crystal; space group; system; method; remark; result
amorphous indium gallium zinc oxide with an atomic ratio of In:Ga:Zn = 3:1:2; -; "O atom (neighbours Zn at 1.95 Å (which has 4 O), In at 2.13 Å (5 O), In at 2.16 Å (5 O), In at 2.17 Å (6 O); 2.59 Å from the defect) at an O vacancy (charge 0; the missing O was bonded to 4 In; nearest metals In at 2.0 Å, In at 2.1 Å, In at 2.2 Å, In at 2.6 Å and Ga at 3.5 Å)"; LAK with a full core hole on r2SCAN geometries; "such values missed their lab check; a learned potential made the glass; includes a lasting rearrangement of the glass"; "shift of the onset of the O K-edge absorption (relative to the same atom without the defect) -0.28 eV; shift of the centroid of the O K-edge absorption (relative to the same atom without the defect) 0.05 eV"
hydroxylated monoclinic ZrO2(-111) slab carrying 4.5 bridging OH groups per square nanometer; -; "band of the bend of OH bonded to Hf and two Zr (the higher in wavenumber of 2 such; one mode per cell) at the reacting site after the step O-H* + O-HfCl3* → (O)2HfCl2* + HCl (earlier: HfCl4 binds at O-H and loses Cl as HCl), cell covering 1.3 square nanometres"; PBEsol; "not checked against measurements; the product may have lower forms; rough, from few k-points"; infrared intensity (per cell, summed over both in-plane directions) 240 km/mol
antipolar Pbca phase of HfO2 with Y substituted on 12.5% of the cation sites and 3.12% of the O sites vacant for charge compensation; -; Hf28Y4O62 SQS supercell, one configuration, matched to the polar phase's (111) plane at -2% biaxial strain, own lowest-energy orientation; PBEsol; not checked against measurements; energy relative to the polar Pca21 film 4.5 meV per formula unit
reconstructed C54 TiSi2(001) slab with 5.1 Br per nm² adsorbed; -; reaction 1/2 Br2(g) → Br(surface), simulation cell with a 1.57 nm² cross-section parallel to the surface; rev-vdW-DF2//r2SCAN+rVV10; "not checked against measurements; a rebuilt layer, which a real surface needn't reach"; "mean reaction energy (from zero up to this coverage) -2.39 eV; mean reaction energy (from 3.8 per nm² up to this coverage) -2.46 eV"
TiN(111) with a complete NH monolayer at the would-be N positions; -; "N atom (in C7H13N2Ti; bonded to 2 H and Ti; accepting an H bond from N, donating an H bond to N) of the adsorbed product of the step N-Ti(C5H5)(NMe2)2* + NH3 → N-Ti(C5H5)(NH2)(NMe2)* + HNMe2 (earlier: TiCp(NMe2)3 binds at N-H and loses NMe2 as HNMe2), at a coverage of 1.08/nm²"; RPBE ΔSCF on r2SCAN+rVV10 geometries; "its lab check passed, but had no case like this; an idealized termination; the product may have lower forms; the hole is probably overscreened in this small cell"; "core-level N 1s binding energy (from the Fermi level, calibrated to one measured line) 398.10 eV; core-level N 1s binding-energy shift (relative to the substrate's own line) 0.88 eV"
RuAl; Pm-3m, No. 221; vacancy-assisted Os migration, replacing aluminum, with an aluminum-site vacancy as its partner; r2SCAN; "not checked against measurements; an upper bound; a lower path may be missing; activation energies built on it missed their lab check"; "migration barrier (in all three dimensions) 4.37 eV; top of the highest hop in which the guest moves (above the lowest guest-vacancy pair) 2.34 eV"
gas-phase dissociative ionization e⁻ + MoF5(hmds) → MoF4(hmds) + F⁺ + 2 e⁻; -; hmds: bis(trimethylsilyl)amido; ωB97M-V//ωB97X-D3(BJ); not checked against measurements; thermochemical threshold energy at 0 K 20.63 eV
an extra P atom in amorphous W36Si14N50; -; relaxed from the largest voids, mean over sites; RPBE on r2SCAN geometries; "not checked against measurements; a learned potential made the glass; the glass settled further at some sites"; solution energy (against bulk P) 0.41 eV
AlN, layered hexagonal, buckling suppressed by constraint, cation-site dopants Mg (16.7%) and Zr (16.7%); -; wz (0001) in-plane lattice, ε_∥ = +1%, 1 SQS, Al32Mg8Zr8N48; PBEsol; not checked against measurements; "lattice constant a 3.283 Å; lattice constant c 4.474 Å"
one Zn atom on unsupported 1T-PtSe2 monolayer with one missing Pt atom; -; adsorption from the upper side, relaxed; r2SCAN+rVV10; this method missed its lab check; height above the sheet's mid-plane 2.68 Å
HfSi(210) surface reaction CH3CCHC* → CH2CCHC* + H* (Si-terminated slab, cell edges b < c < a); -; -; rev-vdW-DF2; not checked against measurements; reaction energy (each species adsorbed separately) 0.37 eV
F/Pd(111); -; most favorable site, 1.7 F atoms nm⁻²; RPBE on rescaled rev-vdW-DF2 geometries; the same calculation in rev-vdW-DF2 missed its lab check on pure metals; adsorption energy (F taken from gaseous HF minus ½ H2, negative if exothermic) 0.70 eV